Calculated properties

* amorphous In-Ga oxide (In:Ga = 1:5), O atom (bonded to 1 In and 2 Ga; 3.82 Å from the defect) at interstitial H (charge +1; as a hydroxyl; nearest metals Ga at 2.5 Å, In at 2.6 Å, Ga at 2.6 Å, In at 2.6 Å and Ga at 2.7 Å): HSE06 on r2SCAN geometries (remark: such values missed their lab check; a learned potential made the glass) ¹⁷O NMR quadrupolar coupling parameter C_Q 6.23 MHz